First-principles data

1. Mg2Y (space group I41/amd), (001) surface, 13.8 Å film: DFT-LDA near-Fermi-level density of states (DOS, window half-width ≈ 0.2 eV) 1.207 states/eV per atom
2. SrCaHgP2 (space group Cmc2_1, orthorhombic): MACE-MPA-0 (machine-learned potential) polycrystalline shear modulus in the Voigt-Reuss-Hill approximation 27.70 GPa, Hill Young's modulus E_H 70.08 GPa, polycrystalline Poisson's ratio ν (Hill average) 0.265, longitudinal wave speed c_L in a polycrystal 4.113 km/s, transverse wave speed c_T in a polycrystalline solid 2.325 km/s, θ_D from elastic constants 262.3 K
3. ordered Hf0.5Zr0.5Se1.25Te0.75 (space group P3m1, trigonal), neutral antisite Hf on the Zr sublattice (Hf_Zr) (site 1 of 2), 36-atom cell: rMS-RPBEl near-Fermi-level density of states (DOS, window half-width ≈ 0.4 eV) 0.224 states/eV per atom
4. LiSr4B3N6 (space group Im-3m, cubic): PET-OMAD-S (machine-learned potential) heat of formation -1.2 eV per atom